Calculated properties

## clean W(110), reaction IiPr → C9H15N2* + H* (by C-H scission; IiPr = 1,3-diisopropylimidazol-2-ylidene), in-plane cell area 1.13 nm²
RPBE//r2SCAN+rVV10 results
remark: r2SCAN+rVV10 missed its lab check on barriers
activation barrier (from the adsorbed state): 0.63 eV
transition-state energy (relative to the separated reactants): -0.56 eV

## α-cristobalite SiO2(101) with 4.9 single silanols per nm², reaction O-GaMe2* → O-Ga(CH2)* + CH4 (hydrogen transfer between ligands; following O-H* + GaMe3 → O-GaMe2* + CH4; the grafted Ga is bonded to one O and one OH of the surface), 1.63 nm² cell
ωB97M-V//r2SCAN+rVV10 results
remark: not checked against measurements; a lower path may exist
activation barrier: 3.99 eV

## otherwise H-covered 4H-SiC(000-1) with bilayer steps, reaction SiH3* + H* → SiH2* + H2(g) (elimination from an adsorbed fragment; the group's H leaves with the other site's H) at an atom of a step's edge and the lower terrace's nearest (Si-SiH3 and C-H), 2.62 nm² cell
ωB97M-V//r2SCAN+rVV10 results
remark: not checked against measurements
activation barrier: 3.35 eV
reverse barrier (from the adsorbed products): 2.53 eV

## Si(111) covered by 1 ML H (one per top Si atom), etch step (*Si)2Si(OH)2 + H2O(g) + H2O(g) → (*Si)Si(OH)3 + *SiH + H2O(g) (H2O breaking the Si-Si back bond, with a second H2O as the proton's relay; once the site has reacted with 1 H2O), 1.15 nm² slab cell
HSE06-D3(BJ)//r2SCAN+rVV10 results
remark: r2SCAN+rVV10 missed its lab check on barriers; a higher saddle may lie on the way; other bonds change too
activation barrier (from an intermediate): 1.64 eV
transition-state energy (relative to the separated reactants): 0.53 eV
reverse barrier (from an intermediate): 1.44 eV

## amorphous Ta2O5 with 4.7 OH per nm², reaction O-H* + MoOCl4 → O-MoCl4(OH)*, 1.27 nm² cell
r2SCAN+rVV10 results
remark: this method missed its lab check on barriers; includes a surface proton's move; one patch of a glass that a learned potential made; the slab has a lower form
activation barrier (from the adsorbed state): 0.73 eV

## clean AlAs (110), reaction P (adatom) + As (top layer) → P (top layer) + As (adatom) (an adatom's exchange into the top layer), in-plane supercell area 1.36 nm²
RPBE//r2SCAN+rVV10 results
remark: not checked against measurements; a lower path may exist
activation barrier: 0.81 eV
reverse barrier: 0.95 eV

## amorphous HfO<sub>2</sub> with 6.7×10¹⁴ OH/cm², reaction HfCp2Cl2 → HfC10H10Cl* + Cl* (HfCp2Cl2 = dichlorobis(cyclopentadienyl)hafnium), in-plane cell area 1.19 nm²
r2SCAN+rVV10 results
remark: this method missed its lab check on barriers; one patch of a glass that a learned potential made; the saddle covers only part of the step
activation barrier (from the adsorbed state): 1.09 eV
transition-state energy (relative to the separated reactants): -0.25 eV

## Ge(100)-(2×1):Cl with one Cl on each dimer atom, etch step (*Ge)2(*GeCl)GeCl → the surface without it + GeCl2(g) (GeCl2 leaving, with its neighbour's Cl), 1.28 nm² slab cell
r2SCAN+rVV10 results
remark: this method missed its lab check on barriers; a lower path may exist; for the first to leave a perfect terrace; the products lie above the transition state; the saddle covers only part of the step
activation barrier: 2.67 eV
overall barrier (largest rise from any state to a later one, desorption included): 3.69 eV

## clean Mo(110), reaction Mo(C6H6)2 → C12H11Mo* + H* (by C-H scission) at a full inhibitor layer of acetylacetone (enol) (bound by Hacac → C5H7O2* + ½ H2; 3.3 per nm²), in-plane cell area 1.54 nm²
r2SCAN+rVV10 results
remark: not checked against measurements; a spectator ligand has slipped on or left its metal
activation barrier (from the adsorbed state): 3.25 eV

## hydroxylated α-Al<sub>2</sub>O<sub>3</sub>(0001) surface (15.3 bridging OH nm⁻²), reaction O-SiMe3* + Al2Me6 → O-Al2Me5* + SiMe4 (inhibitor's displacement; following O-H* + SiMe3(NMe2) → O-SiMe3* + HNMe2; the grafted Si is bonded to one O of the surface), in-plane supercell area 1.37 nm²
rev-vdW-DF2//r2SCAN+rVV10 results
remark: not checked against measurements; a higher saddle may lie on the way; a lower path may exist; crowded by its periodic images; other bonds change too
activation barrier (from the adsorbed state): 2.54 eV
transition-state energy (relative to the separated reactants): 1.88 eV
reverse barrier (from the adsorbed products): 3.07 eV
overall barrier (largest rise from any state to a later one, desorption included): 2.54 eV

## a-Si<sub>3</sub>N<sub>4</sub> surface bearing 4.3 NH<sub>2</sub> groups and 4.3 NH groups per nm², reaction N-H* + Si(nBu)(OH)3 → N-Si(nBu)(OH)2* + H2O (Si(nBu)(OH)3 = butyltrihydroxysilane), in-plane cell area 1.16 nm²
optB88-vdW//r2SCAN+rVV10 results
remark: r2SCAN+rVV10 missed its lab check on barriers; its edge-sharing tetrahedra may be unusually reactive; one patch of a glass that a learned potential made; the slab has a lower form
activation barrier (from the adsorbed state): 1.56 eV
transition-state energy (relative to the separated reactants): 0.01 eV

## clean GaN(000-1) 2x2, Ga adatom model, reaction NH3(g) → NH2* + H* (dissociative adsorption; NH2 goes to the Ga adatom and H to the N rest atom) at an adatom and the nearest rest atom (bare Ga and bare N), in-plane supercell area 1.05 nm²
rev-vdW-DF2//r2SCAN+rVV10 results
remark: r2SCAN+rVV10 missed its lab check on barriers
activation barrier (from the adsorbed state): 0.13 eV
transition-state energy (relative to the separated reactants): -1.13 eV
reverse barrier: 1.45 eV

## ZnF<sub>2</sub> surface with (110) orientation, ligand transfer F* + Al(CH3)3 → CH3* + AlF(CH3)2, which hands CH3 to a top Zn atom (originally bonded to 5 F), 1.65 nm² slab cell
HSE06-D3(BJ)//r2SCAN+rVV10 results
remark: r2SCAN+rVV10 missed its lab check on barriers; a lower path may exist; no saddle was found; the barrier may be largely the molecule's release from another site
activation barrier (from the adsorbed state): 1.70 eV

## disordered RuO2 layer on Ru(0001), with 3.8 OH per nm² (a model of ruthenium's native oxide), reaction Ru(tmm)(CO)3 → Ru(CO)3* + tmm* (Ru(tmm)(CO)3 = tricarbonyl(trimethylenemethane)ruthenium), 1.57 nm² cell
r2SCAN+rVV10 results
remark: this method missed its lab check on barriers; includes a change of the surface's moments; one patch of a glass that a learned potential made; the adsorbed molecule has a nearly broken bond
activation barrier (from the adsorbed state): 1.99 eV

## hydroxylated monoclinic ZrO2(-111), with 4.5 bridging OH per nm², reaction Ru(PhEt)(Et-chd) → Ru(PhEt)* + Et-chd (Ru(PhEt)(Et-chd) = (1-ethyl-1,4-cyclohexadiene)(ethylbenzene)ruthenium), 1.33 nm² cell
rev-vdW-DF2//r2SCAN+rVV10 results
remark: r2SCAN+rVV10 missed its lab check on barriers; a lower path may exist; a structure isn't fully relaxed
activation barrier (from the adsorbed state): 2.36 eV
transition-state energy (relative to the separated reactants): 1.48 eV

## Si(001)-(2×1):H with one P atom immediately below the reaction site, which is itself not part of the H coverage, reaction Cl* + H* → HCl(g) (recombinative desorption) at neighbouring atoms of two dimers in one row (Si-Cl and Si-H), in-plane supercell area 2.36 nm²
HSE06-D3(BJ)//r2SCAN+rVV10 results
remark: r2SCAN+rVV10 missed its lab check on barriers; its electronic state is in doubt
activation barrier: 2.00 eV
overall barrier (largest rise from any state to a later one, desorption included): 2.13 eV